First-principles data

Task: estimate the an optimally tuned hybrid (PBE-based) result for chalcopyrite BeCN2 in I-42d, No. 122.
Answer: calculated optimally tuned hybrid-functional separation between the lowest direct gap and the fundamental gap 0.00 eV, tuned short-range exact-exchange mixing parameter 29.5 % and Wannier spread Ω of the orbital used for tuning 1.12 Å²

Q: What does an optimally tuned hybrid (PBE-based, with a spin-orbit correction) give for bismuth sulfide iodide in Pmmn, No. 59?
A: The calculated optimally tuned hybrid-functional separation between the lowest direct gap and the fundamental gap is 0.04 eV.

Task: estimate the an optimally tuned hybrid (PBE-based, with a spin-orbit correction) result for MgO2Zn in Pmc21, No. 26.
Answer: calculated optimally tuned hybrid-functional separation between the lowest direct gap and the fundamental gap 0.00 eV

Task: estimate the an optimally tuned hybrid (PBE-based, with a spin-orbit correction) result for Br2Cl2KSb in P2/c, No. 13.
Answer: calculated optimally tuned hybrid-functional separation between the lowest direct gap and the fundamental gap 0.13 eV

Q: What does an optimally tuned hybrid (PBE-based, with a spin-orbit correction) give for BrIn3Se3 in P3m1, No. 156?
A: The calculated optimally tuned hybrid-functional separation between the lowest direct gap and the fundamental gap is 0.01 eV.

Q: What does an optimally tuned hybrid (PBE-based, with a spin-orbit correction) give for ORb6Se2 in P-3m1, No. 164?
A: The calculated optimally tuned hybrid-functional separation between the lowest direct gap and the fundamental gap is 0.00 eV.

Task: estimate the an optimally tuned hybrid (PBE-based, with a spin-orbit correction) result for Hg2WO4 in P2/c.
Answer: calculated optimally tuned hybrid-functional separation between the lowest direct gap and the fundamental gap 0.51 eV

Q: What does an optimally tuned hybrid (PBE-based, with a spin-orbit correction) give for Br2NbSe2 in C2/m, No. 12?
A: The calculated optimally tuned hybrid-functional separation between the lowest direct gap and the fundamental gap is 0.07 eV.

Task: estimate the an optimally tuned hybrid (PBE-based, with a spin-orbit correction) result for ClI3OSr3 in P-1, No. 2.
Answer: calculated optimally tuned hybrid-functional separation between the lowest direct gap and the fundamental gap 0.00 eV

Q: What does an optimally tuned hybrid (PBE-based, with a spin-orbit correction) give for AuS2Sc in R-3m, No. 166?
A: The calculated optimally tuned hybrid-functional separation between the lowest direct gap and the fundamental gap is 1.03 eV.

Task: estimate the an optimally tuned hybrid (PBE-based, with a spin-orbit correction) result for Cl2NbSe2 in C2/m, No. 12.
Answer: calculated optimally tuned hybrid-functional separation between the lowest direct gap and the fundamental gap 0.09 eV

Task: estimate the an optimally tuned hybrid (PBE-based, with a spin-orbit correction) result for defect chalcopyrite mercury thiogallate.
Answer: calculated optimally tuned hybrid-functional separation between the lowest direct gap and the fundamental gap 0.00 eV

Task: estimate the an optimally tuned hybrid (PBE-based, with a spin-orbit correction) result for orthorhombic thallium(I) iodide.
Answer: calculated optimally tuned hybrid-functional separation between the lowest direct gap and the fundamental gap 0.11 eV

Task: estimate the an optimally tuned hybrid (PBE-based, with a spin-orbit correction) result for mercury(II) tungstate in P2/c, No. 13.
Answer: calculated optimally tuned hybrid-functional separation between the lowest direct gap and the fundamental gap 0.36 eV

Q: What does an optimally tuned hybrid (PBE-based, with a spin-orbit correction) give for Li2Na3O6Re in C2/m, No. 12?
A: The calculated optimally tuned hybrid-functional separation between the lowest direct gap and the fundamental gap is 0.07 eV.

Task: estimate the an optimally tuned hybrid (PBE-based, with a spin-orbit correction) result for VMoO5(OH) in P1.
Answer: calculated optimally tuned hybrid-functional separation between the lowest direct gap and the fundamental gap 0.06 eV